DFT results

orthorhombic La5Sn2Sb2 (Cmce) / r²SCAN+rVV10 / Fermi-level DOS including spin-orbit effects 0.70 per eV per atom
orthorhombic HfCoGe (Pnma) / r2SCAN / Fermi-level DOS including spin-orbit effects 0.42 per eV per atom